SrLa₂P(112̄0) slab [R3m], film thickness 4.1 Å by HISS => calculated band gap 0.00 eV
NaCa₃Bi₂H(100) slab [Immm], film thickness 6.9 Å by HISS+SOC => calculated band gap 0.00 eV
EuHgPb(101̄0) slab [P6₃mc], film thickness 17.2 Å by DFT-HSE06 => calculated band gap 0.00 eV
Sc₆As₅Se(010) slab [C2/m], film thickness 11.5 Å by DFT-HSE06 => calculated band gap 0.00 eV
MgSc₃In₂, (110) surface slab, ca. 8 Å thick, outermost indium exchanged for thallium by WC => calculated band gap 0.00 eV
SrPd3Cu2 [P6/mmm] by BEEF-vdW => calculated band gap 0.00 eV
Ag₂SnTiS₄ [Pmn2₁] by DFT-r2SCAN => calculated band gap 1.34 eV
ScPtNiGa(112̄0) slab [P6₃mc], film thickness 10.4 Å by HSEsol => calculated band gap 0.00 eV
CsBrF2 [P63/mmc] by DD-PBE0 => calculated band gap 7.84 eV
Ag₅Se(101̄0) slab [P6̄2m], film thickness 4.4 Å by DFT-HSE06 => calculated band gap 0.00 eV
wurtzite InBi(112̄0) slab, film thickness 9.5 Å by WC => calculated band gap 0.54 eV
BaCaPb [P4/nmm] by WC => calculated band gap 0.18 eV